crystal & symmetry & case & theory & remark & result \\
\hline
the gas-phase protolysis TaCl5 + HI → TaCl4I + HCl & - & - & PW6B95-D3(BJ)//ωB97X-D3(BJ) & the same calculation in ωB97M-V missed its lab check on activation energies & singlet TS enthalpy relative to isolated reactants (T = 298 K) 20.7 kJ mol⁻¹ \\
gaseous HfCp(OMe)3⁺ & - & doublet, cation of: (cyclopentadienyl)trimethoxohafnium & ωB97X-D3(BJ) & - & ZPE 5.652 eV \\
SrNi₂Ge & P6₃/mmc & (10-11) surface orientation, in-plane transport direction orthogonal to [-12-10], no grain boundaries, purely diffuse surface scattering & r2SCAN + a Boltzmann size-effect model & not checked against measurements; its bulk resistivity comes from a calculation that missed its lab check & electrical resistivity as a 5 nm thin film at 295 K 209 micro-ohm cm; electrical resistivity as a 10 nm thin film at 295 K 148 micro-ohm cm; electrical resistivity as a 20 nm thin film at 295 K 115 micro-ohm cm \\
N_O near the a-Al₂O₃/a-InGaZnO₄ interface & - & at a depth of 0.2 Å in amorphous InGaZnO₄ from interface 1 & hybrid DFT (HSE06) & one site in one model; a metastable level; the glass itself may hold the carrier; includes a wider rearrangement of the stack; this method missed its lab check & ε(+4/+3) − E_VBM, a-InGaZnO₄ 2.15 eV \\